First-principles data

We ran LDA on La-doped antipolar orthorhombic Pbca ZrO2 with 6.25% La on the cation sites and 1.56% charge-compensating O vacancies on the O sites (epitaxially strained to the (111) plane of the polar phase at +3% biaxial strain, in its own lowest-energy orientation, single Zr30La2O63 SQS) (remark: not checked against measurements) and found that its smallest of the three pseudocubic lattice parameters is 5.111 Å, its second-longest pseudocubic lattice parameter is 5.112 Å and its longest cell edge in the pseudocubic setting is 5.281 Å.

We ran r²SCAN on polar orthorhombic (Pca21) ZrO2 with In on 6.25% of the cation sites and compensating vacancies on 1.56% of the O sites (epitaxially strained to the (001) plane of the polar phase at -2% biaxial strain, in its own lowest-energy orientation, single Zr30In2O63 SQS) (remark: not checked against measurements) and found that its smallest of the three pseudocubic lattice parameters is 4.978 Å, its second-longest pseudocubic lattice parameter is 5.180 Å and its longest cell edge in the pseudocubic setting is 5.308 Å.

When antipolar orthorhombic (Pbca) Hf0.5Zr0.5O2 with Sc on 6.25% of the cation sites and W on 3.12% of the cation sites (stress-free, one quasi-random Zr15Hf14Sc2WO64 cell) is calculated with r²SCAN (remark: not checked against measurements), the smallest of the three pseudocubic lattice parameters is 5.016 Å, the second-longest pseudocubic lattice parameter is 5.075 Å and the longest cell edge in the pseudocubic setting is 5.240 Å.

We ran r²SCAN+rVV10 on In-doped antipolar orthorhombic Pbca HfO2 with 6.25% In on the cation sites and 1.56% charge-compensating O vacancies on the O sites (epitaxially strained to the (001) plane of the polar phase at +2% biaxial strain, in its own lowest-energy orientation, single Hf30In2O63 SQS) (remark: not checked against measurements) and found that its smallest of the three pseudocubic lattice parameters is 4.930 Å, its second-longest pseudocubic lattice parameter is 5.129 Å and its longest cell edge in the pseudocubic setting is 5.337 Å.

We ran r²SCAN on monoclinic (P21/c) Hf0.5Zr0.5O2 with Ge on 6.25% of the cation sites and Ce on 6.25% of the cation sites (stress-free, one quasi-random Hf14Zr14Ge2Ce2O64 cell) (remark: not checked against measurements) and found that its smallest of the three pseudocubic lattice parameters is 5.147 Å, its second-longest pseudocubic lattice parameter is 5.149 Å and its longest cell edge in the pseudocubic setting is 5.393 Å.

We ran GGA-PBEsol on Sc-doped antipolar orthorhombic Pbca HfO2 with 6.25% Sc on the cation sites and 1.56% charge-compensating O vacancies on the O sites (epitaxially strained to the (111) plane of the polar phase at -3% biaxial strain, in its own lowest-energy orientation, single Hf30Sc2O63 SQS) (remark: not checked against measurements) and found that its smallest of the three pseudocubic lattice parameters is 4.946 Å, its second-longest pseudocubic lattice parameter is 5.008 Å and its longest cell edge in the pseudocubic setting is 5.160 Å.

We ran r²SCAN on Be-doped orthorhombic Pbcn HfO2 with 3.12% of cation sites doped and charge-compensating O vacancies on 1.56% of O sites (epitaxially strained to the (001) plane of the polar phase at -2% biaxial strain, in its own lowest-energy orientation, single Hf31BeO63 SQS) (remark: not checked against measurements) and found that its smallest of the three pseudocubic lattice parameters is 4.944 Å, its second-longest pseudocubic lattice parameter is 5.143 Å and its longest cell edge in the pseudocubic setting is 5.727 Å.

When gallium- and fluorine-doped tetragonal Hf0.5Zr0.5O2 (space group P42/nmc) with Ga on 3.12% of the cation sites and F on 1.56% of the anion sites (stress-free, Zr16Hf15GaO63F SQS supercell, one configuration) is calculated with HSE (remark: not checked against measurements; the tetragonal cell is distorted, and is tetragonal only on average), the smallest of the three pseudocubic lattice parameters is 5.073 Å, the second-longest pseudocubic lattice parameter is 5.092 Å and the longest cell edge in the pseudocubic setting is 5.225 Å.

When monoclinic (P21/c) ZrO2 with La on 12.5% of the cation sites and Mo on 6.25% of the cation sites (stress-free, one quasi-random Zr26La4Mo2O64 cell) is calculated with r²SCAN (remark: not checked against measurements; the monoclinic phase is strongly distorted), the smallest of the three pseudocubic lattice parameters is 5.191 Å, the second-longest pseudocubic lattice parameter is 5.233 Å and the longest cell edge in the pseudocubic setting is 5.499 Å.

When antipolar orthorhombic (Pbca) Hf0.5Zr0.5O2 with Sr on 3.12% of the cation sites and compensating vacancies on 1.56% of the O sites (clamped to the polar phase's (001) plane at +1% biaxial strain, in its own lowest orientation, one quasi-random Zr16Hf15SrO63 cell) is calculated with r²SCAN (remark: not checked against measurements), the smallest of the three pseudocubic lattice parameters is 5.007 Å, the second-longest pseudocubic lattice parameter is 5.108 Å and the longest cell edge in the pseudocubic setting is 5.331 Å.

When Ba-doped antipolar orthorhombic Pbca HfO2 with 6.25% Ba on the cation sites and 3.12% charge-compensating O vacancies on the O sites (epitaxially strained to the (001) plane of the polar phase at -2% biaxial strain, in its own lowest-energy orientation, single Hf30Ba2O62 SQS) is calculated with GGA-PBEsol (remark: not checked against measurements), the smallest of the three pseudocubic lattice parameters is 4.916 Å, the second-longest pseudocubic lattice parameter is 5.168 Å and the longest cell edge in the pseudocubic setting is 5.273 Å.

We ran r²SCAN+rVV10 on antipolar orthorhombic (Pbca) ZrO2 with Ce on 12.5% of the cation sites (clamped to the polar phase's (111) plane at -2% biaxial strain, in its own lowest orientation, one quasi-random Zr28Ce4O64 cell) (remark: not checked against measurements) and found that its smallest of the three pseudocubic lattice parameters is 5.064 Å, its second-longest pseudocubic lattice parameter is 5.110 Å and its longest cell edge in the pseudocubic setting is 5.255 Å.